Mg2Sc3AlO8 (R-3m)
functional: OFR2
energy of mixing from MgAl2O4 and MgSc2O4 in the Fd-3m structure: 37.78 meV/atom

orthorhombic AlScMgO<sub>4</sub> (Imma, #74)
functional: LAK
remark: doubtful: it includes the strain energy of another functional's geometry
energy of mixing from MgAl2O4 and MgSc2O4 in the Fd-3m structure: 61.10 meV/atom